r2SCAN predicts that an orthorhombic MnCoAl(0 0 1) slab [Cmcm, orthorhombic] has a WF of 4.48 eV.
r2SCAN gives the (130) surface of Ti2Mn2FeAl [Cmcm] a WF of 3.88 eV.
r2SCAN predicts that a hexagonal Fe₃As(11-20) slab [P6₃/mmc, hexagonal] has a WF of 4.22 eV.
r2SCAN predicts that a trigonal V₃Mn₄C₅(01-12) slab [P-3m1, trigonal] has a WF of 4.05 eV.
r2SCAN predicts that an orthorhombic TiV₂N₃(0 0 1) slab [Immm, orthorhombic] has a WF of 3.10 eV.
r2SCAN predicts that an orthorhombic YAlB₄(2 1 1) slab [Pbam, orthorhombic] has a WF of 3.97 eV.
PBEsol gives a cubic PrCd₃(3 3 1) slab [Fm-3m, cubic] a WF of 3.93 eV.
r2SCAN predicts that a tetragonal W₄Si(1 2 1) slab [I4/m, tetragonal] has a WF of 4.97 eV.